First-principles data

crystal	theory	remark	result
amorphous Si31.1Ca12.7O19.1N37.1	r2SCAN+rVV10	a learned potential made the glass; this method failed its lab check; its conductivities tend to be low	AF thermal conductivity at 600 K 1.21 W/mK
amorphous P13Se87	r2SCAN+rVV10	a learned potential made the glass; this method failed its lab check; its conductivities tend to be low	AF thermal conductivity at 100 K 0.131 W/mK; AF thermal conductivity at 150 K 0.136 W/mK; AF thermal conductivity at 200 K 0.139 W/mK; AF thermal conductivity at 250 K 0.140 W/mK; AF thermal conductivity at 400 K 0.141 W/mK; AF thermal conductivity at 500 K 0.141 W/mK